DFT results

| Compound | Symmetry | Functional | Maximum local spin moment [Bohr magnetons] |
|---|---|---|---|
| B2CoO6Sr2 | No. 14 | r2SCAN | 2.650 |